hafnon (HfSiO4), vacant O site neighboring substitutional Y on the Hf site (Vac_O–Y_Hf), charge -1, atom: O with 1 Si at 1.61 Å, 1 Hf at 2.18 Å and 1 Y at 2.24 Å, 2.2 Å from the defect by HSE06 ΔSCF on r²SCAN geometries (remark: such values missed their lab check) => O 1s XPS chemical shift relative to the defect-free host -0.67 eV
monoclinic HfO2 (P21/c), H at an interstitial site neighboring substitutional Ca on the Hf site (H_i–Ca_Hf), spin magnetic moments of 1 and 0 μB in charge states -2 and -3, respectively, metastable in charge state -2 by HISS (remark: one charge is never the lowest (negative U); the pair isn't bound at some charges) => ΔQ in the one-dimensional configuration coordinate diagram (-2/-3) 4.14 amu^½ Å, largest shift in atomic position between the relaxed -2 and -3 charge states 0.56 angstrom
TiN(111)/orthorhombic Hf0.5Zr0.5O2/TiN(111) stack with 5.6 additional O atoms per nm², Ti atom (bonded to 3 N at 2.05 to 2.09 Å and 3 O at 2.13 to 2.18 Å; bonded to the added O; in the electrode's outer plane that the polarization points towards) at interstitial O (1.2 Å outside the electrode's outer plane that the polarization points towards) in a stack by LAK ΔSCF on r²SCAN geometries (remark: atoms' shifts narrowly missed their lab check; one small model of the interface; the oxide has a head-to-head domain wall; includes a wider rearrangement of the stack; atoms move off their sites) => Ti 2p CLS vs. the same atom with the defect absent 0.02 eV
H-terminated Si(100)-(2×1) (one H per dimer atom), N atom (in C9H17N2Zr; bonded to 2 C and Zr; one of 2 alike) of the adsorbed product of the step Si-H* + ZrCp(NMe2)3 → Si-Zr(C5H5)(NMe2)2* + HNMe2, surface coverage 0.85 nm⁻² by r²SCAN ΔSCF on r²SCAN+rVV10 geometries (remark: its lab check passed, but had no case like this; the product may have lower forms) => N 1s core-level binding energy (CLBE, from the surface's pre-adsorption vacuum level, aligned to one measured peak) 402.74 eV
the reaction SiH3N(CH3)2* → SiH2N(CH3)2* + H* on Si-terminated C54-TiSi2(111) precovered with 5.9 I per nm², 1.36 nm² cell by harmonic transition-state theory on optB88-vdW//rev-vdW-DF2 (remark: the same calculation in rev-vdW-DF2 missed its lab check on clean surfaces' barriers; the layer has a lower arrangement that the search missed; the saddle has no imaginary mode on a rigid slab; the surface itself rearranges; any barrier to entering the layer is left out; may be too fast, as any rise to the separated fragments isn't counted) => log10 of the probability of reaction per impinging gas molecule at 300 °C, provided the layer does not block it -10.8
bare CoSi2(111) slab whose topmost trilayer is Si–Co–Si, P atom (bonded to 3 Si and Co of the surface) of reacted PCl3 (split into P (on Co and Si), 2 × Cl (on Si) and Cl (on Co and Si)), surface coverage 0.91 nm⁻² by PBEsol ΔSCF on r²SCAN+rVV10 geometries (remark: its lab check passed, but had no case like this; other products may be lower) => P 2p3/2 core-level binding energy relative to EF (calibrated against one experimental peak) 129.40 eV
Ru(dmpd)2 adsorbed on Ru(0001) precovered with 5.0 O per nm², 1.59 nm² cell, dmpd: 2,4-dimethylpentadienyl by rev-vdW-DF2 (remark: this method missed its lab check on clean surfaces) => chemisorption or physisorption energy (negative if bound) -1.28 eV, weakening of adsorption relative to the clean surface (positive if weaker) 0.17 eV
amorphous gallium zinc oxide with an atomic Ga:Zn ratio of 2:1, O atom (bonded to 2 Ga and 1 Zn at 1.84 to 2.00 Å), pristine structure from quench run 6 by LAK on r²SCAN geometries (remark: such values missed their lab check; a learned potential made the glass) => ¹⁷O NMR quadrupolar coupling parameter C_Q 4.62 MHz
cubic Y2O3, substitutional N on the O site neighboring substitutional Ca on the Y site (N_O–Ca_Y), charge +1, spin 1/2, on the Y site with 6 O at a mean 2.28 Å, about C1 symmetry, nucleus: O with 4 Y at 2.22 to 2.35 Å, 3.01 Å from the atom with the most spin by DD-PBE0 on HSE06 geometries (remark: the sign means little, as η is near 1) => ¹⁷O quadrupole coupling constant -0.55 MHz
rutile SnO2 (P42/mnm), substitutional Mg on the Sn site (Mg_Sn), q = -1, S = 1/2, no electron-phonon scattering, defect density 1e20 cm⁻³, orientational average by HSE06 (partly with r²SCAN force constants) + T-matrix and Boltzmann transport (remark: the same calculation in r2SCAN missed its lab check on dopants that give free carriers; the defect's scattering is probably a little low; leaves out scattering by the defect's spin or reorientation; the change in the bonds probably reaches beyond the atoms calculated) => LTC at 300 K with the defect modelled solely by changes in interatomic force constants 31.0 W m⁻¹ K⁻¹
amorphous indium zinc oxide with an atomic In:Zn ratio of 2:1, O atom (bonded to 3 In at 2.13 to 2.17 Å), pristine structure from quench run 5 by LAK on r²SCAN geometries (remark: such values missed their lab check; a learned potential made the glass) => ¹⁷O NMR quadrupolar coupling parameter C_Q 4.16 MHz
NbOI2-structured monolayer TaOI2, polar initial guess, then relaxed by PBEsol (remark: the same calculation in r2SCAN+rVV10 missed its lab check; it has no polar well) => polar displacement of the metals along the metal-oxygen chain axis 0.000 angstrom
the reaction W(cyclo[CCHCHCHCHCH])(C6H6)* → W(C6H6)* + cyclo[CCHCHCHCHCH]* on W(110) by harmonic transition-state theory on optB88-vdW//rev-vdW-DF2 (remark: the same calculation in rev-vdW-DF2 missed its lab check on barriers; an adsorbate's ring lies on the surface, and has nearly left its metal) => log10 of the rate constant of the forward reaction in s⁻¹ at 200 °C 4.1, log10 of the rate constant of the forward reaction in s⁻¹ at 300 °C 5.8, log10 of the rate constant of the forward reaction in s⁻¹ at 400 °C 7.0, base-10 logarithm of the per-site reverse rate constant in s⁻¹ at 300 °C and unit coverages 8.0
titanium nitride (Ti2N) (P42/mnm), B at an interstitial site (B_i), B incorporated from B2H6 with loss of H2, at its preferred site coordinated to 6 Ti and 2 N by r²SCAN (remark: not checked against measurements) => dissolution energy neglecting zero-point vibrations 0.69 eV, zero-point-corrected energy of solution ΔE_sol 0.36 eV
gallium arsenide (GaAs) (F-43m), interstitial Zn at the Ga core of the vacancy-type Frank partial dislocation, b = 1/3⟨111⟩, line direction ⟨110⟩, stacking fault on (111), lowest-energy core structure found, one defect per 16.0 Å of dislocation line by HSE06 on r²SCAN geometries (remark: the same calculation in r2SCAN missed its lab check in Si) => binding energy to the dislocation (positive = attractive) for a mid-gap Fermi level, charge state 0 at the core and +2 in the bulk 1.56 eV, binding energy to the dislocation in charge state +2 (positive = attractive) 0.72 eV, binding energy to the dislocation in charge state 0 (positive = attractive) 1.77 eV
amorphous phase of TiSi2O6, one Ne atom by rev-vdW-DF2 on r²SCAN+rVV10 geometries (remark: not checked against measurements; a learned potential made the glass; in some cells counted from a lower form of the glass) => median over 5 cells of the minimum solution energy (relative to the free gas, negative if bound) -0.10 eV
gas-phase dissociation CrO2(OH)(OtBu) → CrO(OH)(OtBu) + O by PBE0-D3(BJ)//ωB97X-D3(BJ) (remark: not checked against measurements; the double hybrid and the other functionals disagree) => dissociation energy at 0 K 4.10 eV
Ta (P42/mnm), Ir migration by the interstitial mechanism by optB86b-vdW on r²SCAN geometries (remark: not checked against measurements) => dissolution energy of Ir at the rate-limiting saddle point (reference: bulk iridium) 2.43 eV
Al(iPr-amd)Cl adsorbed on Al-terminated Ni2Al3(10-11), iPr-amd: N,N'-diisopropylacetamidinate by rev-vdW-DF2 => d_max(C-N) within the adsorbate 1.57 angstrom, aluminum–chlorine bond length in the adsorbate 2.17 angstrom
amorphous Ga-Zn oxide (Ga:Zn = 5:1), O atom (neighbours Ga at 1.85 Å (which has 4 O), Ga at 1.89 Å (5 O), Ga at 2.06 Å (6 O)), defect-free, quenched sample 6, 1 eV broadening, energy scale calibrated to ZnO's measured peak by r²SCAN with a full core hole (remark: such values missed their lab check; a learned potential made the glass) => X-ray absorption onset E_onset at the O K edge (0.25 Mb criterion) 532.45 eV, normalized first moment of the O K-edge XAS spectrum over 528–548 eV 538.57 eV, position of the 1st of 4 absorption peaks at the O K edge 534.2 eV, energy position of oxygen K-edge XANES peak 2 of 4 538.0 eV, O K-edge XAS peak energy E_peak (3rd of 4) 541.2 eV, energy of the 4th of 4 peaks in the oxygen K-edge X-ray absorption spectrum 543.5 eV
the aqueous cleavage of the Hf-O bond of Hf(OH)3-OHf(OH)3 (a cluster model of HfO2) by HF2⁻, 4 further explicit waters, etchant at 1 mol/L, a path on which the metal first binds the new group by ωB97M-V/SMD//B3LYP-D4 (remark: this method missed its lab check; the metal has fewer neighbors than in many solids, so may react far more easily than its film; the metal may hold too few waters; ωB97M-V's barriers on metals are below measured ones; forms with a further bridge, which can be much lower, were left out) => gas-phase electronic contribution to the activation free energy at 25 °C 32.2 kJ mol⁻¹, continuum solvation contribution to the Gibbs energy of activation at 25 °C 20.8 kJ mol⁻¹, ZPE contribution to ΔG‡ at 25 °C -1.6 kJ mol⁻¹, thermal enthalpy component of the free energy barrier at 25 °C -3.7 kJ mol⁻¹, entropic component of the activation free energy (−TΔS, 25 °C) 8.0 kJ mol⁻¹
InMe3 adsorbed on 4H-SiC(000-1), with one H on each top C atom, intact molecule, surface coverage 1.02 nm^-2 by r²SCAN+rVV10 => Bader charge on the adsorbate (net, positive for electron loss) 0.00 e, shift in the local vacuum level above the surface upon adsorption 0.09 eV
MoOCl4 on Si-terminated tetragonal MoSi2(112) with 6.5 CH3 nm⁻² preadsorbed, cell cross-section 1.24 nm^2 by r²SCAN+rVV10//rev-vdW-DF2 (remark: the same calculation in rev-vdW-DF2 missed its lab check on clean surfaces; the surface itself rearranges; the layer rearranges into a higher form than its reference, and a lower one may exist; an adsorbed state may be short-lived; it may split as it lands; the layer has a lower arrangement that the search missed; may include a further rebuilding of the surface) => weakening of adsorption relative to the clean surface (positive if weaker) 1.47 eV
monoclinic Hf0.5Zr0.5O2 (P21/c) alloyed with Ge and Ce at 6.25% and 6.25% of the metal sites, respectively, zero stress, one Hf14Zr14Ge2Ce2O64 special quasirandom structure (SQS) by r²SCAN+rVV10 (remark: not checked against measurements) => isotropic aggregate bulk modulus, (KV + KR)/2 195 GPa, G_VRH 83 GPa
Ga2O3 (amorphous), O atom (bonded to 3 Ga; 2.55 Å from the defect) at an O vacancy holding one H (charge -1; as H on metal; the missing O was bonded to 3 Ga; nearest metals Ga at 2.0 Å, Ga at 2.0 Å, Ga at 2.6 Å, Ga at 2.7 Å and Ga at 3.0 Å) by HSE06 on r²SCAN geometries (remark: such values missed their lab check; a learned potential made the glass; metals trap two of the electrons) => ¹⁷O NMR quadrupolar coupling parameter C_Q 3.90 MHz
amorphous oxide with a metal composition of In:Ga:Zn = 1:2:1, O atom (bonded to 1 In and 2 Ga; 2.53 Å from the defect) at an O vacancy holding one H (charge -1; as H on metal; the missing O was bonded to 1 In and 2 Ga; nearest metals Ga at 1.9 Å, Ga at 1.9 Å, Zn at 3.0 Å, Ga at 3.1 Å and Ga at 3.2 Å) by r²SCAN (remark: such values missed their lab check; a learned potential made the glass; it may ionize in a larger cell; metals trap two of the electrons, and in HSE06 such forms are almost never as stable as charge +1; includes a lasting rearrangement of the glass) => ¹⁷O NMR quadrupolar coupling parameter C_Q 5.07 MHz, quadrupole asymmetry parameter η 0.32
HF/GeO2(110) (rutile, 5.6 molecules nm⁻² adsorbed on the clean surface), 1.07 nm^2 surface supercell by r²SCAN+rVV10 (remark: from a provisional projection; sensitive to the slab's thickness) => initial mean ICOHP of intact Ge–O backbonds, surface Ge later bonded to 1 added F -6.25 eV, mean ICOHP of the intact Ge–O back bonds after modification, for surface Ge bonded to 1 added F -5.60 eV
amorphous phase of HfAl2O5, one H2 molecule, at rest in the lowest-energy site of one cell, centered 2.29 Å from the nearest atom of the pristine glass, shortest contact H–O 2.01 Å by r²SCAN+rVV10 (remark: a learned potential made the glass; for the intact gas, which may also react with the glass) => q_Bader(molecule) -0.03 e, guest molecule bond length 0.745 angstrom, maximum host-atom displacement 0.07 angstrom, ΔE_strain of the amorphous host 0.05 eV
rutile TiO2 with 2 Ti replaced by In and 1 by Mo in a supercell of 16 formula units, minimum-energy configuration among those tried, relaxed to σ = 0, SG P1, ideal rutile axes a ≤ b, one domain, 0 K, constant strain by LDA (remark: the same calculation in r2SCAN+rVV10 missed its lab check; the rutile cell can't hold a distortion that may lower it; undoped rutile TiO2 comes out much too soft) => minimum eigenvalue of the total (electronic + ionic) dielectric tensor 67.5, middle eigenvalue of the static dielectric tensor 110, largest principal static dielectric constant 196
Ir(111) (clean surface), O atom (bonded to N) of intact adsorbed Co(CO)3(NO), surface coverage 0.98 nm⁻² by r²SCAN on r²SCAN+rVV10 geometries (remark: at best metastable, as a reacted form is lower; a charge-transfer final state, so the main line may lie higher) => Bader charge on O in the core-hole state, including the charge of the hole -0.43 e, adsorbate Bader electron gain in the core-hole state (overstates charge transfer) 0.95
amorphous oxide with a metal composition of In:Ga:Zn = 1:1:2, O atom (bonded to 3 Zn; to 1 In and 3 Zn without the defect; 3.46 Å from the defect) at an O vacancy (charge +2; the missing O was bonded to 1 Ga and 3 Zn; nearest metals Zn at 2.2 Å, Zn at 2.3 Å, Zn at 2.3 Å, Ga at 2.7 Å and Zn at 3.2 Å) by r²SCAN (remark: such values missed their lab check; a learned potential made the glass) => ¹⁷O NMR quadrupolar coupling parameter C_Q 1.93 MHz, quadrupole asymmetry parameter η 0.26
wurtzite AlN (P63mc), Tc on Al's site, charge +1, spin 1/2, about Cs symmetry, nucleus: Al with 4 N at 1.86 to 1.95 Å, 2.93 Å from the atom with the most spin by DD-PBE0 on HSE06 geometries (remark: the isotropic part lacks core polarization) => ²⁷Al isotropic hyperfine coupling constant 29.6 MHz, b(²⁷Al) = (A∥ − A_iso)/2 2.32 MHz